DFT results

Compound  Space group  Method  Remark  Energy of mixing ΔE<sub>mix</sub> (reference states: GeSiO<sub>4</sub> and GeSnO<sub>4</sub>, both in space group C2) [meV per atom]
Ge2SnSiO8  P1  revPBE+D3(BJ)  doubtful: it includes the strain energy of another functional's geometry  -2.794